Simulation summary

the nitrogen-on-oxygen substitutional defect in InGaZnO₄ (amorphous) (at an O site originally bonded to Zn at 1.92 Å, Zn at 1.95 Å, In at 2.09 Å, Zn at 2.22 Å) was studied in HSE06 hybrid DFT (remark: a learned potential made the glass; not checked against measurements, and a related check on crystals missed; one site in one model), where its ΔE for filling V_O with ½N₂ (q = 0 → -1, E_F = E_CBM, negative if favorable) equals 0.85 eV and its ΔE for filling V_O with ½N₂ (q = +2 → -1, E_F = E_CBM, negative if favorable) equals 0.45 eV.